Computed values

1. RhCo<sub>2</sub>Ni<sub>3</sub>Al<sub>6</sub> in P4/mmm, No. 123: BEEF-vdW density of states within about 0.4 eV of the Fermi level 0.452 states/eV per atom, spin polarisation near the Fermi level 6.22 %, largest spin moment on one atom 0.542 μB
2. LaRuRhAs<sub>2</sub> in I-4m2, No. 119, neutral Rh monovacancy (V<sub>Rh</sub>), 25-atom cell: r2SCAN-L density of states within about 0.4 eV of the Fermi level 0.556 states/eV per atom